Q: What does ωB97M-V//r²SCAN+rVV10 give for the reaction [C4H9O3P]H* + HfCp(NMe2)3 → [C4H9O3P]Hf(C5H5)(NMe2)2* + HNMe2 (HfCp(NMe2)3 = (cyclopentadienyl)tris(dimethylamido)hafnium) at a full inhibitor layer of butylphosphonic acid (bound by BuPO3H2 + OH* → PC4H10O3* + H2O; 3.4 per nm²) on a-SiO2 (4.1 OH/nm²) (simulation cell cross-section 1.45 nm²) (remark: not checked against measurements; one patch of a glass that a learned potential made; the slab has a lower form; the top may be a constrained point on the way into the layer)?
A: The transition-state level, with the zero of energy at the separated reactants is -0.67 eV.